- CsRbCdMg2O4 (Cm, no. 8): mTASK calculated band gap 3.5 eV
- calcite-type LuBO3: HSE12s calculated band gap 7.4 eV
- ScV2N2 (Immm, no. 71): HSE calculated band gap 0.0 eV
- SnGeSi (P3m1): HSE calculated band gap 0.0 eV
- Hf6NiSb2 (P-62m, no. 189): HSE12s calculated band gap 0.0 eV
- antimonselite (Sb2Se3): r2SCAN+D4 calculated band gap 1.1 eV; vs experiment: band gap 1.2 eV (orthorhombic)
- TaNi6Cu (P-6m2, no. 187): DFT-LDA calculated band gap 0.0 eV
- ZrPtSSe3 (Pm, no. 6): rVV10 (remark: doubtful: the gap is so narrow that the bands may be crossed or inverted) calculated band gap 0.1 eV
- LiKHgTe (F-43m): DSH calculated band gap 1.7 eV
- ZnMoN2 (P6_3/mmc, no. 194): HSE calculated band gap 0.9 eV
- Sc2AlN3 (I4/mmm), +1% biaxial strain in the (001) plane: HSE calculated band gap 1.3 eV
- geikielite (MgTiO3) (R-3), +1% biaxial strain in the (11-20) plane: HSE calculated band gap 5.2 eV; vs experiment: unstrained MgTiO3 (geikielite, R-3): band gap 3.7 eV